A La–Ta defect pair (La_Hf–Ta_Hf) in HfZrO4 (Pc) (polar o-phase, (001) planes stacked Hf/Zr/Hf/Zr, q = 0) was studied in r2SCAN, where its Zr Bader charge (one atom, 3.4 Å from the defect center) equals 2.66 e, its avg. Bader charge (2 O sites, 3.7 Å from defect center) equals -1.32 e, its O Bader charge (one atom, 3.9 Å from the defect center) equals -1.33 e, its O Bader charge (one atom, 4.0 Å from the defect center) equals -1.32 e and its O Bader charge (one atom, 4.1 Å from the defect center) equals -1.33 e.

A surface Zr atom (bonded to 8 O; 1.9 Å below the adsorbate-free surface's top heavy atom) beside intact adsorbed BCl3 on hydroxylated m-ZrO2(-111) slab with 4.5 bridge-bonded OH per nm² of surface (0.75 nm⁻² coverage) was studied in r²SCAN on r²SCAN+rVV10 geometries (remark: a bond of the surface opens), where its atoms-in-molecules (AIM) charge on Zr in the ground state equals 2.67 e and its Bader charge of Zr with the core hole (hole charge included) equals 2.71 e.

Within r²SCAN on r²SCAN+rVV10 geometries, a Zr atom (bonded to 4 Cl, and to 2 N of the surface) of intact adsorbed ZrCl4 on β-Si3N4 (10-10) with surface densities of 4.5 nm⁻² for NH2 and 4.5 nm⁻² for NH (0.76 nm⁻² coverage) is found to have an atoms-in-molecules (AIM) charge on Zr in the ground state of 2.42 e, a Bader charge of Zr with the core hole (hole charge included) of 2.32 e and a Bader electron gain ΔN of the adsorbate in response to core ionization (overestimates the transferred charge) of 0.36.

A Li–Zr defect pair (Li_Ga–Zr_Ga) in β-Ga2O3 (charge -1, on the Ga site with 6 O at 1.94 to 2.07 Å, atom: Zr with 6 O at 1.94 to 2.28 Å, part of the defect) was studied in r2SCAN, where its QTAIM atomic charge of Zr in the ground state equals 2.65 e.

an Zr atom inserted into amorphous Ti47N33O20 (geometry-optimized from the largest cavities, site average) was studied in r2SCAN (remark: a learned potential made the glass), where its Bader charge of Zr at the saddle point of the lowest-barrier hop equals 2.06 e, its Bader volume of Zr at the saddle point of the lowest-barrier hop equals 12.9 Å³, its Zr magnetic moment at the saddle point of the easiest hop equals 0 Bohr magnetons and its nearest-neighbor distance of Zr at the saddle point of the lowest-barrier hop equals 2.06 angstrom.

Within r2SCAN, an Zr atom inserted into amorphous Ru46W28N26 (geometry-optimized from the largest cavities, site average) (remark: a learned potential made the glass) is found to have an atoms-in-molecules (AIM) charge on Zr in its relaxed site of 1.97 e, a QTAIM atomic volume of Zr at the equilibrium position of 11.8 Å³, a local magnetic moment of Zr in the relaxed position of 0 Bohr magnetons and a relaxed NN distance around Zr of 2.18 angstrom.

A Zr atom (in C6H16N2Zr; bonded to 2 N, and to 3 O of the surface) of the adsorbed product of the step O-H* + O-Zr(NEtMe)3* → (O)2Zr(NEtMe)2* + HNEtMe (earlier: Zr(NEtMe)4 binds at O-H and loses NEtMe as HNEtMe) on hydroxyl-covered hexagonal La2O3(0001) bearing 10.0 OH groups per square nanometer (0.83 nm⁻² coverage) was studied in r²SCAN on r²SCAN+rVV10 geometries (remark: one of several forms of this termination; the surface is metastable, as it has a lower form; the product may have lower forms; a little less sure, as it converged slowly), where its Bader charge of Zr with the core hole (hole charge included) equals 2.45 e and its Bader electron gain ΔN of the adsorbate in response to core ionization (overestimates the transferred charge) equals 0.53.

Within r2SCAN, Zr migration by the vacancy mechanism in Mo3Si (Pm-3n) (on Mo's site, paired with a vacancy of Mo) is found to have a Bader charge on Zr in the most stable configuration of 1.42 e, a local magnetic moment on Zr in the most stable configuration of 0 Bohr magnetons, a relaxation volume Ω_rel of the lowest-energy state of -0.8 Å³, a shortest Zr–Si interatomic distance in the most stable configuration of 2.69 angstrom and a shortest Zr–Mo interatomic distance in the most stable configuration of 2.76 angstrom.